Simulation summary

Compound & Case & Functional & Remark & Hf 4f7/2 core ionization energy (vacuum-level reference, calibrated using one measured peak) [eV] \\
\hline
amorphous HfO2 with 6.7 OH per nm² & surface Hf atom (bonded to 7 O; 3.3 Å below the surface's top heavy atom; one of 2 alike) & PBEsol ΔSCF on r²SCAN+rVV10 geometries & its lab check passed, but had no case like this; one small patch, and a learned potential made the glass; its calibration, in a metal, may not carry over; less sure for a transition metal in a compound & 20.38 \\